DFT results

## low-density a-InGaZnO₄ model with ρ = 5.24 g·cm⁻³, O atom (bonded to 2 Ga and 1 Zn; 2.80 Å from the defect) at an O vacancy (charge +2; the missing O was bonded to 2 In and 1 Zn; nearest metals In at 2.0 Å, In at 2.1 Å, Zn at 2.3 Å, Ga at 3.1 Å and Zn at 3.2 Å)
LAK on r2SCAN geometries results
remark: such values missed their lab check; a learned potential made the glass; includes a lasting rearrangement of the glass; the sign means little, as η is near 1
¹⁷O C_Q: -2.73 MHz